an anatase TiO₂ supercell of 16 formula units with 1 Ti replaced by Mg and 1 O vacancy (stress-free Pm cell, most stable ordering found, in the frame of the ideal anatase cell with a ≤ b) was studied in PBEsol (remark: not checked against measurements), where its lattice parameter a equals 3.759 Å, its lattice constant b equals 3.796 Å, its c-axis length equals 9.683 Å, its V per formula unit equals 34.54 Å^3 and its maximum angular distortion of the unit cell from 90° equals 0.3 degrees. Within r2SCAN+rVV10, rutile TiO2 with 2 Lu for Ti and 1 O vacancy in 16 formula units (lowest arrangement found, stress-free, space group P1, the ideal rutile cell's axes a ≤ b) (remark: not checked against measurements; the rutile cell can't hold a distortion that may lower it; undoped rutile TiO2 comes out much too soft; includes local shifts around the defects) is found to have an average Ti polar off-centering along a of 0.044 Å, a site-averaged Ti polar displacement δb of 0.043 Å and an average polar shift of Ti in the c direction of 0.016 Å. Within RPA+rSE@PBEsol//r2SCAN+rVV10, RuO₄ on the fluorinated (001) surface of monoclinic HfO₂ carrying 7.6 bridging F atoms per nm² (molecular adsorption, coverage 0.95 nm⁻²) (remark: not checked against measurements; one of several forms of this termination; the surface is metastable, as it has a lower form) is found to have an adsorption energy E_ads (negative = exothermic) of -0.88 eV. A substitutional Cr atom in silicon-I (charge -1, spin 3/2, about C3v symmetry, nucleus: Cr with 4 Si at 2.43 Å, part of the defect and with the most spin) was studied in PBEsol on HSE06 geometries (remark: transition-metal guests' couplings missed their lab check; the orbital term is left out, and may be large), where its Fermi contact hyperfine coupling of ⁵³Cr equals 7.41 MHz and its b(⁵³Cr) (hyperfine convention A∥ = a_iso + 2b) equals -0.46 MHz. An O atom (bonded to 3 In; to 4 In without the defect; 2.84 Å from the defect) at interstitial H (charge -1; as H on metal; nearest metals In at 1.7 Å, In at 1.9 Å, In at 2.7 Å, In at 2.8 Å and In at 3.4 Å) in amorphous indium-zinc oxide (1:1 In:Zn) was studied in HSE06 on r2SCAN geometries (remark: such values missed their lab check; a learned potential made the glass; usually not the lowest form at this charge), where its ¹⁷O quadrupolar coupling constant C_Q equals 4.16 MHz. Within r2SCAN+rVV10, Y–Sc co-doped polar o-phase Hf₀.₅Zr₀.₅O₂ (Pca2_1) with Y on 3.12% and Sc on 3.12% of cation sites, compensated by vacancies on 1.56% of O sites (unstressed, one Hf₁₅Zr₁₅YScO₆₃ SQS, +P to −P along the lowest unconstrained path located, 32 f.u. switched) (remark: not checked against measurements) is found to have a ferroelectric switching energy barrier of 42.4 meV per formula unit. hcp Ru(10-10) roughened by a two-layer-high mound of about one monolayer of its own atoms (cut with its top layer 0.78 Å above the next, 92 Å² surface cell) was studied in r2SCAN (remark: not checked against measurements), where its share of surface-reflected electrons that conserve k∥ equals 0.24 and its electron band-switching probability on reflection equals 0.59. Within r2SCAN+rVV10, one In atom on free-standing monolayer InSe with one Se vacancy in the upper face (remark: not checked against measurements) is found to have an activation energy for passing through the sheet from above, starting from the landing site of 1.56 eV and an energy barrier for penetration through the sheet from below, measured from the landing site of 1.62 eV. An O self-interstitial in monoclinic IGZO in P2/m, No. 10 (cation-ordered structure, total magnetic moment 1 μB for q = -1 and 0 μB for q = -2) was studied in r2SCAN (remark: one charge is never the lowest (negative U); such barriers missed their lab check, and real ones can be far lower), where its classical barrier for electron capture at charge state -1 (configuration-coordinate diagram) equals 0.18 eV, its Marcus barrier for electron capture in charge state -1 equals 0.13 eV and its Marcus barrier height for hole trapping at the defect with charge -2 equals 0.01 eV. the gas-phase addition of NH₃ to WOF₄ to form W(NH₂)(OH)F₄ was studied in ωB97X-D3(BJ), where its Hirshfeld partial charge on W in the reaction product equals 0.90 e. Within r2SCAN+rVV10, the coincidence interface of RuAl(110) with Ti-terminated TiN(111) (13:21 heterointerface supercell, azimuthal angle 11.3°, misfit strain of 1.7% and -1.2% accommodated in TiN) (remark: not checked against measurements; an idealized interface) is found to have a cleavage energy within the RuAl, with the interfacial RuAl layer remaining attached of 4.72 J m-2. Within r2SCAN, an O atom (bonded to 1 In and 2 Ga; 3.07 Å from the defect) at an O vacancy holding two H (charge +2; as one H on metal and a hydroxyl; the missing O was bonded to 1 In, 2 Ga and 1 Zn; nearest metals Zn at 1.8 Å, In at 2.0 Å, Ga at 2.4 Å, Ga at 2.8 Å and Ga at 3.2 Å) in amorphous In-Ga-Zn oxide (In:Ga:Zn = 1:2:1) (remark: such values missed their lab check; a learned potential made the glass; includes a lasting rearrangement of the glass) is found to have a ¹⁷O quadrupolar coupling constant C_Q of 5.75 MHz and a quadrupolar asymmetry of 0.30. Within PBEsol on r2SCAN+rVV10 geometries, a free-standing (11-20) film of 3 cation layers cut from α (corundum, R-3c) Ga2O3 (indexed on a 5.0 × 5.0 × 13.4 Å cell, bare) (remark: not checked against measurements; it may have no barrier to the lower form; only metastable) is found to have a surface energy per unit area (mean of both faces) of 1.51 J m-2, an energy relative to the bulk β (C2/m) phase of 631.8 meV per cation and a magnitude of the vacuum-level offset between the two faces of 0.00 eV. The reaction HfCl4 → HfCl3* + Cl* at a full inhibitor layer of butylphosphonic acid (bound by BuPO3H2 → PC4H10O3* + ½ H2; 5.9 per nm²) on clean Mo(110) (cell footprint 1.54 nm²) was studied in rev-vdW-DF2//r2SCAN+rVV10 (remark: not checked against measurements; a higher saddle may lie on the way; an inhibitor lifts off the surface, over an unknown barrier; includes a rearrangement of the surface; the inhibitors move aside, over an unknown barrier; the top may be a constrained point on the way into the layer), where its ΔE‡ relative to the separated reactants equals 1.10 eV and its inhibitor-induced shift in transition-state energy (inhibited minus uninhibited surface, each at its best site) equals 3.94 eV. The etch step (*O)2SiF2 + HCl(g) + NH3(g) → (*O)SiClF2 + *OH + NH3(g) (HCl breaking the Si-O back bond, with NH3 as the proton's relay; once the site has reacted with 1 HF) on noncrystalline SiO₂ surface with 4.1 OH per 100 Å² (attack on the 1.61 Å bond of the Si with pre-reaction bonds to F (1.57, 1.58 Å) and O (1.60, 1.61 Å), in a cell of 1.45 nm²) was studied in r2SCAN+rVV10 (remark: one patch of a glass that a learned potential made; one site of one small amorphous model; the surface is metastable, as it has a lower form), where its product Si-Cl bond length (new bond) equals 2.02 Å and its product O-H bond length (new bond) equals 0.97 Å. Within r2SCAN+rVV10, the reaction Al* + F* + iPrOH(g) → Al(OiPr)* + HF(g) at a top Al atom (originally bonded to 3 O and 3 F) on fluorinated α-Al₂O₃(0001) with 15.3 F/nm² (simulation cell with a 1.37 nm² cross-section parallel to the surface) (remark: not checked against measurements) is found to have a reaction energy of the ligand's uptake of 0.27 eV. Within PBEsol + SOC + Landauer transport, the Cl-doped Σ3 (111)[1-10] coherent twin grain boundary of fcc Ir (substitutional at Ir site, 5.21 solute atoms/nm²) (remark: the same calculation in r2SCAN missed its lab check on pure metals' clean boundaries; the solute changed the boundary's structure; may not be converged) is found to have an added area-specific resistance vs. the undoped boundary of 0.694 fΩ m², a Sharvin-corrected specific resistance of 0.832 fΩ m², a ⟨R⟩, average electron reflection probability of 60.1 % and a specific Landauer conductance (per unit area) of 0.7233 ×10¹⁵ S/m². Within r2SCAN, lutetium-doped R3m InGaZnO₄ with a dopant concentration of 1.4×10²¹ cm⁻³ (11.1% of the indium sites) (crystalline, Ga and Zn in distinct layers, ordered neutral dopants, lattice constants fixed at pristine r2SCAN values, SOC neglected) (remark: not checked against measurements) is found to have a conduction band velocity renormalization v/v_undoped at the nominal Fermi level for one electron per dopant (corrected for Brillouin-zone folding) of 0.99, an unfolded conduction band (CB) weight at the Fermi level for an electron density equal to the dopant density of 97 %, a fraction of conduction-band weight on lutetium at the level one electron per dopant would fill to of 0.8 % and a CB weight on replaced host atom (undoped, at EF for n = N_dopant) of 3.0 %. A Zn atom (bonded to 4 O; 3.31 Å from the defect) at an O vacancy holding one H (charge +1; as H on metal; the missing O was bonded to 1 In and 3 Zn; nearest metals Zn at 1.7 Å, Zn at 1.9 Å, In at 2.2 Å, Zn at 2.5 Å and Ga at 3.6 Å) in amorphous In-Ga-Zn-O (In:Ga:Zn = 1:1:4) was studied in HSE06 on r2SCAN geometries (remark: such values missed their lab check; a learned potential made the glass), where its ⁶⁷Zn C_Q equals -19.2 MHz. Within r2SCAN+rVV10, the P21/c monoclinic phase of ZrO₂ with Si dopants occupying 6.25% of cation sites (0% biaxial strain relative to the polar phase's (001) plane, lowest-energy orientation for this phase, one Zr₃₀Si₂O₆₄ SQS cell) is found to have a density ρ of 5.609 g/cm^3 and an effective polar phonon frequency of 349 cm-1. Within LDA on r2SCAN+rVV10 geometries, (001)-oriented polar orthorhombic Hf₀.₅Zr₀.₅O₂ (space group Pca2_1) between short-circuited carbon-terminated TiC(111) electrodes (8 cation planes thick, ordered alloy, rock-salt TiC strained to fit the film, single domain, polarization counted from cubic fluorite) (remark: not checked against measurements; an electrode reconstructed; an interface reacted) is found to have an out-of-plane electric field Ez inside the film (negative if antiparallel to P) of 1.1 MV/cm. Within harmonic transition-state theory on r2SCAN+rVV10//rev-vdW-DF2, the reaction Al(CH3)3* → Al(CH3)2* + CH3* on Al-terminated θ-CuAl2(001) precovered with 1.6 hfac per nm² (1.83 nm² cell, hfac: hexafluoroacetylacetonate) (remark: the same calculation in rev-vdW-DF2 missed its lab check on clean surfaces' barriers; the barrier may be far too high, as the path may not begin at the reactant's lowest pose; the surface itself rearranges; the layer rearranges into a higher form than its reference, and a lower one may exist; may be too fast, as any rise to the separated fragments isn't counted) is found to have a decadic logarithm of the reactive sticking coefficient at 300 °C in the absence of blocking by the layer of 0.0. Ti₂PbC MAX phase was studied in PBEsol (remark: not checked against measurements), where its specific Sharvin conductance, (0001) plane equals 0.299 ×10¹⁵ S/m², its specific Sharvin conductance, (10-10) plane equals 0.683 ×10¹⁵ S/m², its specific Sharvin conductance, (11-20) plane equals 0.682 ×10¹⁵ S/m², its specific Sharvin conductance, (10-11) plane equals 0.678 ×10¹⁵ S/m² and its average Sharvin conductance per unit area over all plane orientations equals 0.589 ×10¹⁵ S/m². YOsB2 in Pnma (r2SCAN structure, axes b < a < c) was studied in r2SCAN, where its vF (Fermi-surface average) equals 2.36 ×10⁵ m/s. the gas-phase reaction CH3CH2SH + Si(OH)(OSiH3)3 → H2O + Si(OSiH3)3(SCH2CH3) (second reactant: a molecular model of a lone silanol; surface modeled: silica) was studied in PW6B95-D3(BJ)//ωB97X-D3(BJ) (remark: not checked against measurements), where its enthalpic barrier at 298 K from infinitely separated reactants along the singlet reaction path equals 131.0 kJ mol⁻¹. an isolated pair of neutral Ga and Ge atoms (lowest electronic state found, classical scattering by the repulsive part of the potential, by centre-of-mass energy) was studied in scalar-relativistic ωB97M-V (remark: not checked against measurements), where its elastic momentum-transfer cross section Qm at 100 eV equals 3.68 Å², its elastic momentum-transfer cross section Qm at 300 eV equals 2.34 Å², its elastic momentum-transfer cross section Qm at 1000 eV equals 1.30 Å² and its elastic momentum-transfer cross section Qm at 3000 eV equals 0.662 Å². AlCl* and CH₃CH(CH₂)CH₃* formation from Al(CH₃CH(CH₂)CH₃)Cl* on the IrAl(110) surface terminated by aluminum and iridium was studied in harmonic transition-state theory on r2SCAN+rVV10//rev-vdW-DF2 (remark: the same calculation in rev-vdW-DF2 missed its lab check on barriers), where its log10 of the forward rate coefficient in s⁻¹ at 200 °C equals 8.4, its log10 of the forward rate coefficient in s⁻¹ at 300 °C equals 9.1, its log10 of the forward rate coefficient in s⁻¹ at 400 °C equals 9.5 and its log10(k_rev/s⁻¹) at 300 °C, per site at unit coverages equals 6.2. the combined attack of HF(aq) and H₃O⁺(aq) that cleaves the Si–N bond in silicon nitride modeled as the cluster Si(NHSiH₃)₂(OH)-NHSiH₃ (3 more waters included explicitly, 1 mol dm⁻³ etchant with its components already associated, proceeds associatively) was studied in ωB97M-V/SMD//B3LYP-D4 (remark: this method missed its lab check), where its electronic energy ΔE of the product complex referenced to the free reactants equals -137.1 kJ mol⁻¹. Within HSE06 on r2SCAN+rVV10 geometries, the ilmenite polymorph of BaTiO₃ (unstressed R-3 structure) (remark: not checked against measurements; the ilmenite-type cell's phonons weren't tested) is found to have a calculated band-gap energy of 5.28 eV. Within RPBE on r2SCAN+rVV10 geometries, Cu/1H-WS₂ free-standing monolayer with two adjacent top-face S monovacancies (one Cu atom) (remark: not checked against measurements) is found to have an activation energy for passing through the sheet from above, starting from the landing site of 4.50 eV and an energy barrier for penetration through the sheet from below, measured from the landing site of 3.33 eV. A surface Si atom (bonded to 3 N, and to O of the adsorbate; 1.4 Å below the adsorbate-free surface's top heavy atom) beside reacted HCHO (turned into CH4NO (with NH2 from the slab, on Si)) on β-Si₃N₄(0001) surface with 6.0 NH₂ and 6.0 NH groups per nm² (θ = 0.67 nm⁻²) was studied in PBEsol ΔSCF on r2SCAN+rVV10 geometries (remark: its lab check passed, but had no case like this; other products may be lower), where its Si 2p3/2 binding energy (referenced to the vacuum level of the adsorbate-free surface, calibrated to one measured line) equals 104.88 eV and its Si 2p3/2 binding energy shift relative to the substrate peak equals 0.33 eV. Within RPBE, an ordered alloy with B on 1 of 6 Al sites in AlN in P63mc (wurtzite structure, neutral Al5BN6 cell of symmetry P31m, in shear on (10-10) along [-12-10], other stresses relaxed) is found to have a true shear stress τ at γ = 21% of 18.9 GPa.